crystal; symmetry; functional; result
C18H12F4MnN2O6; P-1, no. 2; r2SCAN+rVV10; "effective mass of holes at an angle of 6° to [01−1] 14 m₀; effective mass of holes at an angle of 14° to [111] 34 m₀"
Rb3NaPu2O9; P-3m1, no. 164; r²SCAN; "mh* (ab plane) 5.4 m₀; c-axis hole effective mass 2.4 m₀"
TlNpCl6; P-31c, no. 163; r2SCAN+rVV10; "mh* (ab plane) 2.1 m₀; c-axis hole effective mass 1.6 m₀"
C14H14N4O4; P-1, no. 2; r2SCAN+rVV10; effective mass of holes at an angle of 6° to [111] 41 m₀
Mn2AlO4; Pnma, no. 62; r2SCAN+U; "c-axis hole effective mass 1.8 m₀; mh* (∥ b) 3.9 m₀; mh* along a 35 m₀"
C14H18Cl2N2PdS2; P21/c; r2SCAN+rVV10; "hole effective mass perpendicular to the ab plane 4.2 m₀; mh* (∥ b) 7.4 m₀; mh* along a 10 m₀"
magnesium gallate; Cm, no. 8; r²SCAN; "mh* along a 3.0 m₀; mh* (∥ b) 7.3 m₀"
Rb3ScO3; C2/m, no. 12; r²SCAN; "mh* along [101] 7.9 m₀; mh* (∥ b) 8.4 m₀; effective mass of holes at an angle of 3° to [10−1] 16 m₀"
Cs2ZnVS4; Fddd, no. 70; r2SCAN+rVV10; "mh* (∥ b) 15 m₀; mh* along a 16 m₀; c-axis hole effective mass 32 m₀"
Ba2HgSb2; Cmc21; r2SCAN+rVV10; "mh* along a 0.17 m₀; mh* (∥ b) 0.50 m₀; c-axis hole effective mass 0.87 m₀"
C3H12N12O2; P-1, no. 2; r2SCAN+rVV10; effective mass of holes at 8° to the b-axis 37 m₀
Ag4Ni3Sb2O10; C2/m, no. 12; r2SCAN+U; "m* of holes at 15° from the normal to (100) 0.89 m₀; effective mass of holes at 15° to the c-axis 2.4 m₀; mh* (∥ b) 3.9 m₀"
K2(N3)Cl; P4/mbm, no. 127; r²SCAN; mh* (ab plane) 1.2 m₀
CaAcCr2O8; I-4m2, no. 119; r2SCAN+U; "mh* (ab plane) 5.5 m₀; c-axis hole effective mass 12 m₀"
Li2PbGeCl6; R3, no. 146; r2SCAN+rVV10; "mh* (ab plane) 6.2 m₀; c-axis hole effective mass 9.4 m₀"
NiP2O7; P-1, no. 2; r2SCAN+U; "effective mass of holes at an angle of 2° to [011] 4.3 m₀; m* of holes at 3° from the normal to (100) 9.7 m₀; effective mass of holes at an angle of 7° to [01−1] 30 m₀"
La2MgMnSe5; Cmc21; r²SCAN; "mh* (∥ b) 1.2 m₀; c-axis hole effective mass 2.5 m₀; mh* along a 3.4 m₀"
Li3Rh2NpSe6; C2/m, no. 12; r²SCAN; "mh* (∥ b) 2.2 m₀; mh* (3° from a) 2.2 m₀; effective hole mass along a direction tilted 3° from the normal to the a–b plane 9.7 m₀"
Tl2VCl5F; I4mm, no. 107; r2SCAN+U+rVV10; "mh* (ab plane) 2.8 m₀; c-axis hole effective mass 0.78 m₀"
BiScO3; R3c; r²SCAN; "mh* (ab plane) 3.9 m₀; c-axis hole effective mass 4.0 m₀"
K2Ga3; I4/mmm, no. 139; r²SCAN; "mh* (ab plane) 0.95 m₀; c-axis hole effective mass 1.1 m₀"
SrCa7Mn5Ti3O22; P1, no. 1; r2SCAN+U; "effective mass of holes at 3° to the b-axis 1.6 m₀; effective mass of holes at an angle of 9° to [10−1] 5.0 m₀; effective mass of holes at an angle of 8° to [101] 11 m₀"
Sr5Bi3N; I4/mcm, no. 140; r2SCAN+rVV10; "mh* (ab plane) 2.5 m₀; c-axis hole effective mass 4.0 m₀"
H6Si2O; P212121, no. 19; r2SCAN+rVV10; "mh* along a 2.7 m₀; mh* (∥ b) 9.3 m₀; c-axis hole effective mass 17 m₀"
Sr2CaPN; P4/mmm, no. 123; r²SCAN; "mh* (ab plane) 0.40 m₀; c-axis hole effective mass 0.71 m₀"
wurtz-stannite Ag2CdSiS4; -; r²SCAN; "mh* along a 0.54 m₀; mh* (∥ b) 1.5 m₀; c-axis hole effective mass 2.5 m₀"
Ca2HgBr6; C2/m, no. 12; r2SCAN+rVV10; "effective mass of holes at 16° to the c-axis 1.1 m₀; m* of holes at 16° from the normal to (100) 1.9 m₀; mh* (∥ b) 2.0 m₀"
Y7CoI12; R-3, no. 148; r2SCAN+rVV10; "mh* (ab plane) 3.1 m₀; c-axis hole effective mass 2.7 m₀"
C12H12N2O5; P-1, no. 2; r2SCAN+rVV10; "m* of holes at 21° from the normal to (100) 5.5 m₀; effective mass of holes at 20° to the b-axis 15 m₀; effective hole mass along a direction tilted 6° from the normal to the a–b plane 49 m₀"
Rb2TbErTe4; P2/m, no. 10; r2SCAN+rVV10; "mh* along a 0.37 m₀; mh* (∥ b) 0.37 m₀; hole effective mass perpendicular to the ab plane 2.5 m₀"
MgMnMo2N4; P2/c, no. 13; r²SCAN; "effective hole mass along a direction tilted 15° from the normal to the a–b plane 0.82 m₀; mh* (15° from a) 1.7 m₀; mh* (∥ b) 2.2 m₀"
C15H13FN2O3; P-1, no. 2; r2SCAN+rVV10; m* of holes at 12° from the normal to (100) 16 m₀